First-principles data

According to DFT-LDA, 4H-tin disulfide [P6_3mc, No. 186] (+1.5% biaxial strain in the (0001) plane) has a total energy per atom referenced to zero strain of 4.346 meV atom⁻¹ and an average in-plane stress (σxx + σyy)/2 (tensile > 0) of 2.082 GPa. According to DFT (r2SCAN), NiAl5 [P-3m1] has a mean density of states in a window of roughly ±0.2 eV centred on EF of 0.364 states/eV per atom. At the evGW@r2SCAN level, CaF5Ti [C2/c, No. 15] shows a calculated band gap Eg of 7.29 eV. According to DFT (PBEsol), Br2CuF2K2 [C2/m, No. 12] has a magnetic moment per atom of 0.14 μB/atom. At the PET-OMAD-S (machine-learned potential) level, AlGa5P2Sb4 [P3m1, No. 156] shows a volume per atom of 25.7 Å³/atom. According to DFT (r2SCAN), Al2WO6 [P-31m] (at 7.5 GPa) has a length of lattice vector a of 4.714 Å, a lattice parameter c of 4.236 Å, a density of 6.800 g/cm3, an average nearest-neighbor distance ⟨dNN⟩ of 1.879 Å, a shortest bond length from W to its first coordination sphere of 1.914 Å and a maximum first-shell W–neighbour separation r_max of 1.914 Å. According to MS1, Cs3KAu2P2 [Pm] (remark: doubtful) has a conduction-band effective mass of 0.48 mₑ. According to DFT (r2SCAN), BIn4P3Sb2 [Cm, No. 8] has a maximum zone-centre vibrational frequency of the computational cell of 647.5 1/cm.